hybrid DFT (HSE06) run on substitutional indium (In_Si) near the interface in an amorphous SiO2-on-InGaZnO4 stack, both layers amorphous, distance to interface 2 = 5.8 Å, in a-SiO2, O coordination number 4 (remark: one site in one model; shallow levels aren't counted) finished: q(EF = E_VBM), a-InGaZnO4 = 2 e, stable charge state at the CBM of amorphous InGaZnO4 = -1 e
HISS run on substitutional silicon (Si_Ga) near the interface in an amorphous Al2O3-on-InGaZnO4 stack, both layers amorphous, distance to interface 2 = 0.3 Å, in a-InGaZnO4, O coordination number 5 (remark: one site in one model; shallow levels aren't counted) finished: q(EF = E_VBM), a-InGaZnO4 = 3 e, stable charge state at the CBM of amorphous InGaZnO4 = 1 e
hybrid DFT (HSE06) run on substitutional zinc (Zn_Hf) near the interface in an amorphous HfO2-on-InGaZnO4 stack, both layers amorphous, distance to interface 2 = 0.5 Å, in a-HfO2, O coordination number 8 (remark: one site in one model; shallow levels aren't counted; includes a wider rearrangement of the stack) finished: q(EF = E_VBM), a-InGaZnO4 = 2 e, stable charge state at the CBM of amorphous InGaZnO4 = -2 e